Calculations on Cl diffusion along the Σ5 (001) twist grain boundary in bcc Mo with RPBE (remark: the same calculation in r2SCAN missed its lab check) yield a segregation energy referenced to the solute's lowest-energy site in bulk Mo (negative values favor segregation) of -1.79 eV. Calculations on Ti diffusion along the coincidence interface of Mo(110) with Ti-terminated TiN(111) (surface cell ratio 14:13, misorientation 0.8°, ε1 = 0.2% and ε2 = -2.7% in TiN) with PBEsol (remark: the same calculation in r2SCAN missed its lab check; an idealized interface) yield a segregation energy referenced to the solute's lowest-energy site in bulk Mo (negative values favor segregation) of 0.14 eV.